amorphous GeS2, reaction S-S + HF → S-F + H-S of one molecule with one S-S bond, at one 2.06 Å bond picked for a low transition state, with the attacked S bonded to 2 S, and the leaving S to 1 S and 1 Ge at an angle of 96° to the bond, at the transition state / r2SCAN+rVV10 (remark: a learned potential made the glass; other bonds change too) / partial-Hessian imaginary frequency (remaining host atoms fixed): 65 cm⁻¹ / S(attacked)–S(leaving) distance: 2.31 angstrom / S(attacked)–F(molecule) distance: 1.98 angstrom / separation between the incoming molecule's F and the transferred H: 4.31 angstrom / interatomic distance between the departing S and the migrating H: 1.35 angstrom
T-phase (P42/nmc) HfO2 (001) film with 6 layers of metal ions and vacuum on both sides, hkl in the 3.6 × 3.6 × 5.2 Å cell setting, NH-for-O substitution at 1 per 25 Å² on each face / r2SCAN+rVV10 (remark: not checked against measurements) / relative energy of the parent bulk polymorph, referenced to bulk monoclinic P21/c: 127.8 meV per cation
magnesium substituting for aluminum at the 180-degree domain wall on (11-20) in wurtzite AlN, armchair inversion domain wall, charge state q = -1, areal defect density 1/(107 Å²), flat-wall motion / r2SCAN on r2SCAN+rVV10 geometries (remark: not checked against measurements; uncorrected for its images' field, which can attract the wall) / activation energy for the domain wall to step through the defect (easier direction): 1.944 eV / E_a for the wall step through the defect, harder direction: 1.944 eV / overall DW propagation barrier across the defect site (easier direction): 2.095 eV / overall migration barrier of the domain wall past the defect in the harder direction: 2.095 eV
isolated neutral Be–Ca atom pair, lowest electronic state found, unrestricted calculation / scalar-relativistic r2SCAN / S² expectation value at an internuclear distance of 2.2 Å: 2.06 / S² expectation value at an internuclear distance of 2.4 Å: 2.07 / S² expectation value at an internuclear distance of 2.6 Å: 2.08 / S² expectation value at an internuclear distance of 2.8 Å: 0.58
bare Ge(100) in the p(2×2) buckled-dimer reconstruction, Hf atom (bonded to 4 Cl, and to Ge of the surface) of intact adsorbed HfCl4, adsorbed at an areal density of 0.78/nm² / r2SCAN on r2SCAN+rVV10 geometries / Bader charge on Hf in the ground state: 2.20 e
atomic Cl adsorbed on fluorinated β-Ga2O3(010), with 2.9 terminal F and 8.7 bridging F per nm², areal density of adsorbates: 0.73 nm⁻² / r2SCAN+rVV10 (remark: the surface is metastable, as it has a lower form) / Bader net charge on the adsorbed molecule or its fragments: -0.04 e / vacuum level shift ΔE_vac due to adsorption: -0.26 eV / magnitude of the net Hirshfeld spin moment on the adsorbate: 0.74 μ_B
fluorinated m-ZrO2(-111), F areal density 18.0 × 10¹⁴ cm⁻², reaction ZrCl2* + F* + SiCl4(g) → ZrCl3* + SiFCl3(g) at a top Zr atom (originally bonded to already come out onto the surface, 6.4 Å from its site, and has 6 F), rebuilt surface geometry, in-plane cell area 1.33 nm² / r2SCAN+rVV10 (remark: not checked against measurements; the surface has many rebuilt forms, and lower ones may exist; the surface is metastable, as it has a lower form) / reaction energy ΔE for taking up the ligand: -0.29 eV
clean Co(0001), surface Co atom (bonded to 9 Co, and to Cl and Hf of the adsorbate; 0.1 Å above the adsorbate-free surface's top heavy atom; one of 2 alike) beside intact adsorbed HfCl4, adsorbed at an areal density of 1.19/nm² / r2SCAN+rVV10 / min. Co-Co bond distance: 2.46 angstrom / Co-Co bond length (max): 2.51 angstrom / length of the Co-Cl bond to the adsorbed species: 2.53 angstrom / length of the Co-Hf bond to the adsorbed species: 3.13 angstrom
isolated neutral He–Mn atom pair, lowest of the calculated electronic states / scalar-relativistic r2SCAN / HOMO energy at 0.25 Å: -3.23 eV / HOMO energy at 0.3 Å: -3.11 eV / HOMO energy at 0.35 Å: -4.30 eV / HOMO energy at 0.4 Å: -4.68 eV / HOMO energy at 0.45 Å: -5.03 eV / HOMO energy at 0.5 Å: -5.24 eV
HfO2/SiO2 on Si(001) (model 2), O atom (bonded to 1 Si at 1.60 Å and 1 Hf at 1.94 Å with an angle of 104°; 0.5 Å into the amorphous SiO2 from the SiO2/HfO2 interface nearest the channel's upper face) in a stack / HSE (remark: one small model of the interface) / ground-state IAO charge of O: -0.82 e
amorphous InGaZnO4 of low density (5.24 g/cm³), O atom (neighbours Ga at 1.84 Å (which has 4 O), Zn at 1.94 Å (4 O), In at 2.08 Å (5 O); 3.29 Å from the defect) at an O vacancy (charge 0; the missing O was bonded to 1 In, 1 Ga and 1 Zn; nearest metals Zn at 1.6 Å, Ga at 1.8 Å, In at 2.5 Å, Zn at 2.6 Å and In at 3.1 Å) / r2SCAN ΔSCF (remark: not checked against measurements; a learned potential made the glass) / core-electron binding energy shift ΔCEBE of O 1s from the O mean in the defect-free film: -0.11 eV
Al on Ni's site in amorphous Ni60Nb40, mean over sites / r²SCAN (remark: this method missed its lab check; a learned potential made the glass; only 1 site gave a value; sites were chosen for an easy hop of the host's atom) / excess activation energy of vacancy-mediated hopping over Ni's own (hop barrier difference less vacancy binding): -0.21 eV